compound & case & method & remark & result \\
\hline
aqueous conversion of [Ni(C3H2O4)2(H2O)2]²⁻ (octahedral, triplet, ligand bound by 4 carboxyl O) to [Ni(C3H2O4)2(H2O)3]²⁻ (octahedral, triplet, ligand bound by 3 carboxyl O) & balanced by liquid water; ligand, in any protonation state: malonate & ωB97M-V/SMD//B3LYP-D4 with no outer waters & not checked against measurements & standard Gibbs free energy change at 25 °C 24.0 kJ/mol \\
charge-compensated W-doped monoclinic HfO$_2$ (P21/c) with W on 6.25% of the metal sites and metal vacancies on 3.12% of the metal sites & stress-free, Hf$_{29}$W$_2$O$_{64}$ SQS supercell, one configuration & r2SCAN+rVV10 & not checked against measurements & pseudocubic lattice parameter, shortest axis 5.078 Å; b$_{pc}$ (a$_{pc}$ ≤ b$_{pc}$ ≤ c$_{pc}$) 5.177 Å; pseudocubic long-axis length 5.227 Å \\
NH$_3$-aided reaction of liquid water with Si(SiH$_3$)$_3$-F (a cluster model of silicon after a halogen etch) that breaks the Si-F bond & 3 added explicit waters, c(etchant) = 1 mol/L, along the associative path & PBE0-D3(BJ)/SMD//B3LYP-D4 & this method missed its lab check; the change with temperature is unreliable & log10 k (Eyring, per bond, k in s⁻¹, 80 °C, 1 M etchant) 6.0 \\
a shorted capacitor of polar (Pca21) Hf0.5Zr0.5O2 (001) between Ti-ended TiN(111) electrodes & 8 cation planes thick, ordered alloy, rock-salt TiN strained to fit the film, abrupt single-domain model, polarization counted from cubic fluorite, with 1 O removed for each outermost cation at its top interface, polarized toward the top interface & TASK on r2SCAN+rVV10 geometries & not checked against measurements; a band edge is near the Fermi level in r2SCAN+rVV10, so carriers may spill into the film & out-of-plane electric field E$_z$ inside the film (negative if antiparallel to P) -6.0 MV/cm \\